First-principles data

We ran r²SCAN+rVV10 on the band of the symmetric N-H stretch of hydrogen-bonded NH2 bonded to Si (one mode per cell) at the reacting site before the step N-MoF5* + N2H4 → N-MoF4(NHNH2)* + HF (earlier: MoF6 binds at N-H and loses F as HF; one surface proton had also moved) on (0001) face of beta-Si3N4 carrying 6.0 NH2 sites and 6.0 NH sites per nm² (1.5 nm² supercell) (remark: not checked against measurements) and found that its infrared intensity per cell for polarization perpendicular to the surface is 3.5 km/mol. When the band of the rock of CH3 bonded to C (the 2nd highest in wavenumber of 3 such; 2 modes per cell) at the reacting site after the step AsH2C(CH3)3(g) → AsHC(CH3)3* + H* (at two bonded surface atoms (bare Al and bare As)) on clean AlAs(110) (1.4 nm² cell) is calculated with r²SCAN+rVV10 (remark: not checked against measurements; the product may have lower forms), the infrared intensity per cell for polarization perpendicular to the surface is 1.0 km/mol. When the band of the antisymmetric Ge-H stretch of GeH2 bonded to Ge and Si (one mode per cell) at the reacting site after the step Ge2H6(g) → Ge2H5* + H* (at neighbouring atoms of two dimers in one row (bare Si and bare Si)) on (2×1) reconstruction of clean Si(001) (2.4 nm² supercell) is calculated with rev-vdW-DF2 (remark: not checked against measurements; the product may have lower forms), the infrared intensity per cell for polarization perpendicular to the surface is 6.0 km/mol. When the band of the antisymmetric C-H stretch of CH3 bonded to N (the lower in wavenumber of 2 such; 3 modes per cell) at the reacting site after the step O-Hf(C5H5)(NMe2)2* → O-HfH(C5H5)(NMe2)* + MeN=CH2 (earlier: HfCp(NMe2)3 binds at O-H and loses NMe2 as HNMe2) on α-cristobalite SiO2(101) with 4.9 single silanols per nm² (1.6 nm² cell) is calculated with rev-vdW-DF2 (remark: not checked against measurements; the product may have lower forms), the infrared intensity per cell for polarization perpendicular to the surface is 4.8 km/mol. When the band of the C-H stretch of CH3 bonded to O (one mode per cell) at the reacting site after the step O-H* + Hf(OMe)4 → O-Hf(OMe)3* + MeOH on hydroxylated α-Al2O3(0001), with 15.3 bridging OH per nm² (1.4 nm² cell) is calculated with PBEsol (remark: not checked against measurements; the product may have lower forms), the infrared intensity per cell for polarization perpendicular to the surface is 8.5 km/mol. We ran rev-vdW-DF2 on the band of the bend of SiH bonded to three Ge (one mode per cell) on H:Si0.5Ge0.5(100)-2×1 with both atoms of every dimer singly H-terminated (1.2 nm² supercell) (remark: not checked against measurements; one random arrangement of the alloy) and found that its infrared intensity per cell for polarization perpendicular to the surface is 0.1 km/mol. When the band of the rock of NH2 bonded to Ga (mixed with the wag of NH2 bonded to Ga; 6 modes per cell) on GaN(10-10) slab with a single H adsorbed on every top-layer N and a single NH2 on every top-layer Ga (1.0 nm² supercell) is calculated with PBEsol (remark: not checked against measurements), the infrared intensity per cell for polarization perpendicular to the surface is 1.8 km/mol. We ran r²SCAN+rVV10 on the band of the bend of OH bonded to three In (the higher in wavenumber of 2 such; one mode per cell) at the reacting site before the step O-H* + MoO2Cl2 → O-MoO2Cl* + HCl on hydroxylated bixbyite In2O3(111) surface with 3.4 bridging OH/nm² (1.8 nm² supercell) (remark: not checked against measurements) and found that its infrared intensity per cell for polarization perpendicular to the surface is 0.7 km/mol. When the band of the C-H stretch of CH3 bonded to N (the highest in wavenumber of 3 such; one mode per cell) at the reacting site after the step N-H* + Hf(NEtMe)4 → N-Hf(NEtMe)3* + HNEtMe on AlN(10-10) slab with a single H adsorbed on every top-layer N and a single NH2 on every top-layer Al (0.9 nm² supercell) is calculated with PBEsol (remark: not checked against measurements; the product may have lower forms), the infrared intensity per cell for polarization perpendicular to the surface is 1.2 km/mol. When the band of the symmetric Ru-O stretch of O bonded to three Ru (one mode per cell) at the reacting site after the step MoO2Cl2 → MoOCl2* + O* on clean Ru(0001) surface (1.0 nm² supercell) is calculated with rev-vdW-DF2 (remark: not checked against measurements; the product may have lower forms), the infrared intensity per cell for polarization perpendicular to the surface is 1.8 km/mol. When the band of the antisymmetric deformation of CH3 bonded to Si (6 modes per cell) at the reacting site after the step O-H* + SiMe3(NMe2) → O-SiMe3* + HNMe2 on OH-terminated monoclinic ZrO2(-111) (4.5 bridging OH nm⁻²) (1.3 nm² supercell) is calculated with PBEsol (remark: not checked against measurements; the product may have lower forms), the infrared intensity per cell for polarization perpendicular to the surface is 7.7 km/mol. We ran PBEsol on the band of the scissor of CH2 bonded to C and S (one mode per cell) at the reacting site after the step EtSH → SEt* + H* (EtSH dissociates at a bond to H) on clean Mo(110) surface (1.1 nm² supercell) (remark: not checked against measurements; the product may have lower forms) and found that its infrared intensity per cell for polarization perpendicular to the surface is 0.6 km/mol. When the band of the torsion of OH bonded to Hf (one mode per cell) at the reacting site before the step (O)2HfCl2* + H2O → (O)2HfCl(OH)* + HCl (earlier: HfCl4 binds at O-H and loses Cl as HCl, then the grafted group loses Cl as HCl to another O-H) on hydroxylated monoclinic HfO2(-111), with 2.3 terminal OH and 2.3 bridging OH per nm² (1.3 nm² cell) is calculated with PBEsol (remark: not checked against measurements; rough, from few k-points), the I_IR per cell (in-plane, x + y) is 54 km/mol. We ran rev-vdW-DF2 on the band of the symmetric C-H stretch of CH3 bonded to Si (one mode per cell) at the reacting site after the step SiH3CH3(g) → SiH2CH3* + H* (at two bonded surface atoms (bare Ge and bare Ge)) on H/Ge(110) (H-capped everywhere but the reacting site) (1.4 nm² supercell) (remark: not checked against measurements; the product may have lower forms) and found that its infrared intensity per cell for polarization perpendicular to the surface is 1.7 km/mol.